{"formula": "YScGaN₃", "sg": "No. 156", "case": "(0001)-plane biaxial strain: -1.5%", "xc": "PBEsol", "m_h* (harmonic average over directions) [mₑ]": 0.596, "polycrystalline shear modulus in the Voigt-Reuss-Hill approximation [GPa]": 95.29, "polycrystalline Young's modulus (Hill) [GPa]": 249.1, "stiffness matrix element C11 [GPa]": 382.9, "stiffness matrix element C12 [GPa]": 157.3}